Calculated properties

WN (space group Pnma, #62)
functional: vdW-DF-cx
electronic density of states near the Fermi level (within about 0.2 eV): 0.418 states/eV per atom

ScCu4P2 (space group P42/mnm)
functional: LDA
remark: doubtful: it includes the strain energy of another functional's geometry
ΔHf: -0.52 eV/atom

Ta2Co2AlP (space group I-42d, #122)
functional: SevenNet-0 (machine-learned potential)
arithmetic mean of the Voigt and Reuss shear moduli: 32.57 GPa
E_VRH: 92.27 GPa
elastic tensor component C11: 252.0 GPa
elastic tensor component C12: 144.0 GPa
elastic tensor component C13: 153.3 GPa
elastic tensor component C33: 255.1 GPa

Ba6AlBiSb (space group P-6)
functional: SCAN
electronic density of states near the Fermi level (within about 0.2 eV): 0.911 states/eV per atom

Sr2NiTeO6 (space group Immm), spins parallel
functional: PBEsol+U
total magnetic moment per atom: 0.20 μB per atom

Hf2Ir2Co2ZnIn (space group P-4m2)
functional: GGA-PBEsol
reflectivity at 589 nm: 51.39 %
refractive index at 589 nm: 3.356
optical constant k at λ = 589 nm: 2.940
refractive index at 193 nm: 1.695

RbLiH2Br2Cl2 (space group P1, #1)
functional: GGA-PBEsol
remark: doubtful: it relaxed to a cell whose proportions differ from the given one's by over 8%
ΔHf: -1.18 eV/atom

Lu2WMo (space group P4mm, #99)
functional: LAK
electronic density of states near the Fermi level (within about 0.2 eV): 0.630 states/eV per atom
avg. Fermi velocity vF: 3.965 10⁵ m/s

C4H6I2N2Zn (space group Cmcm, #63), external pressure of 4 GPa
functional: HSE06+D3
maximum distance from N to its first-shell neighbors: 1.147 angstrom
volume change: -22.02 %

Mn3Ga (space group P6_3/mmc, #194)
functional: PET-OMat-S (machine-learned potential)
remark: not the ground state
cell volume per atom: 12.1 A^3/atom

SnHfS2Se2 (space group C2/m, #12)
functional: r²SCAN+D3(BJ)
calculated density: 5.847 g cm⁻³
mean nearest-neighbour distance: 2.598 angstrom
length of lattice vector a: 13.74 angstrom
b-axis lattice constant: 3.701 angstrom
unit-cell edge length c: 6.523 angstrom
conventional unit cell angle β: 117.3 deg

ZnO (space group P3m1)
functional: rMS-RPBEl
hole effective mass (harmonic mean over directions): 0.406 m0
median optical transition energy: 6.304 eV
experiment: ZnO (wurtzite, P63mc): hole mass = 0.59 m_e (single value)